NaK2AsSeS3 (space group Cm, monoclinic) by r²SCAN => volume per atom 26.8 Å³ per atom
Hf5Zr2N2 (space group C2/m) by r²SCAN => compression modulus 142 GPa